We ran PBE0-D3(BJ) on the gas-phase reaction Al(OMe)3 + H2O → Al(OH)(OMe)2 + MeOH (remark: not checked against measurements) and found that its heat of reaction at 298 K (ΔH, negative if exothermic) is -2.3 kJ mol⁻¹ and its entropy change of the reaction at 298 K and 1 bar is 20 J/(mol K). When the formation of NiH(CH3O)(CO)3 from Ni(CO)3 and CH3OH by gas-phase oxidative addition is calculated with PW6B95-D3(BJ)//ωB97X-D3(BJ) (remark: the same calculation in ωB97M-V missed its lab check on transition metals' reaction enthalpies; the path may end in a higher isomer of the product), the heat of reaction ΔH at 298 K is 132.2 kJ mol⁻¹.